DFT results

1. AgBS2 (I-42d, tetragonal), temperature: 300: Boltzmann equation in PET-MAD, on a structure that the potential relaxed and DFT didn't fractional contribution of the wave-like channel to κ_ph at T = 300 K from the BTE using a machine-learning potential (MLP) 14.35 %, relative weight of the four-phonon channel in the scattering of phonons that carry heat, from MLIP-based Boltzmann transport at 300 K 27.2 %, cutoff MFP giving half of the total lattice thermal conductivity at 300 K by the BTE with a machine-learned force field 3.1 nm, aa component of the lattice thermal conductivity tensor at 300 K (phonon Boltzmann equation, ML interatomic potential) 2.26 W m⁻¹ K⁻¹, κ_L along b at 300 K (BTE, MLIP) 2.26 W m⁻¹ K⁻¹, c-axis lattice thermal conductivity at 300 K from the Boltzmann transport equation with a machine-learned potential 1.89 W m⁻¹ K⁻¹
2. CuAl2PN4 (I-42m, tetragonal), temperature: 300: Boltzmann equation in PET-MAD, on a structure that the potential relaxed and DFT didn't fractional contribution of the wave-like channel to κ_ph at T = 300 K from the BTE using a machine-learning potential (MLP) 0.68 %, relative weight of the four-phonon channel in the scattering of phonons that carry heat, from MLIP-based Boltzmann transport at 300 K 7.6 %, cutoff MFP giving half of the total lattice thermal conductivity at 300 K by the BTE with a machine-learned force field 149.5 nm, aa component of the lattice thermal conductivity tensor at 300 K (phonon Boltzmann equation, ML interatomic potential) 27.14 W m⁻¹ K⁻¹, κ_L along b at 300 K (BTE, MLIP) 27.14 W m⁻¹ K⁻¹, c-axis lattice thermal conductivity at 300 K from the Boltzmann transport equation with a machine-learned potential 37.91 W m⁻¹ K⁻¹